Calculated properties

r2SCAN gives amorphous Si81Ti19 oxide (remark: a learned potential made the glass) an ε_s of 5.09.
r2SCAN gives amorphous Al0.69Ta0.31O1.81 (remark: a learned potential made the glass) an ε_s of 11.7.
r2SCAN gives amorphous S0.41Ge0.34Se0.25 (remark: a learned potential made the glass) an ε_s of 6.52.
r2SCAN predicts that amorphous aluminum scandium oxynitride (Al0.9Sc0.1O0.965N0.357) (remark: a learned potential made the glass) has an ε_s of 10.2.
r2SCAN gives amorphous Te0.7Sb0.25Ge0.05 (remark: a learned potential made the glass) an ε_s of 51.4.
r2SCAN predicts that amorphous Si-C (5 at.% C, balance Si, 2.326 g/cc) (remark: a learned potential made the glass) has an ε_s of 15.6.
r2SCAN predicts that amorphous Al0.36Si0.29Zn0.25Li0.1O1.42 (remark: a learned potential made the glass) has an ε_s of 7.47.
r2SCAN predicts that amorphous B0.69Y0.31Ox (remark: a learned potential made the glass) has an ε_s of 8.56.
r2SCAN predicts that amorphous Ti0.6Ta0.21Nb0.19O2.2 (remark: a learned potential made the glass) has an ε_s of 28.5.
r2SCAN gives amorphous silicon boron oxynitride (Si0.75B0.25O0.805N0.714) (remark: a learned potential made the glass) an ε_s of 5.03.
r2SCAN predicts that amorphous hafnium silicon oxynitride (Hf0.76Si0.24O1.381N0.413) (remark: a learned potential made the glass) has an ε_s of 16.0.
r2SCAN gives amorphous Al0.74Y0.18Hf0.08O1.54 (remark: a learned potential made the glass) an ε_s of 11.7.
r2SCAN predicts that amorphous In18Ge16Se55Te11 (remark: a learned potential made the glass) has an ε_s of 14.3.
r2SCAN predicts that amorphous Si68Ca16P16 oxide (remark: a learned potential made the glass) has an ε_s of 4.77.
r2SCAN predicts that amorphous boron silicon aluminum oxynitride (B0.51Si0.27Al0.22O0.922N0.475) (remark: a learned potential made the glass) has an ε_s of 5.74.
r2SCAN predicts that amorphous SiGeOx (Si:Ge = 90:10) (remark: a learned potential made the glass) has an ε_s of 3.76.
r2SCAN gives amorphous Si0.6B0.26Sr0.14O1.73 (remark: a learned potential made the glass) an ε_s of 4.99.
r2SCAN predicts that amorphous Sb0.51Se0.49 (remark: a learned potential made the glass) has an ε_s of 35.1.
r2SCAN predicts that amorphous Se0.52As0.39Te0.09 (remark: a learned potential made the glass) has an ε_s of 13.9.
r2SCAN predicts that amorphous hafnium magnesium strontium oxynitride (Hf0.8Mg0.12Sr0.08O1.643N0.105) (remark: a learned potential made the glass) has an ε_s of 19.4.
r2SCAN gives amorphous Ta0.66Ti0.34O2.33 (remark: a learned potential made the glass) an ε_s of 23.6.
r2SCAN predicts that amorphous SnZnInOx (Sn:Zn:In = 56:37:7) (remark: a learned potential made the glass) has an ε_s of 15.6.
r2SCAN predicts that amorphous InZnSnOx (In:Zn:Sn = 57:35:8) (remark: a learned potential made the glass) has an ε_s of 14.5.
r2SCAN gives amorphous Al0.75Nb0.15Hf0.1O1.7 (remark: a learned potential made the glass) an ε_s of 11.5.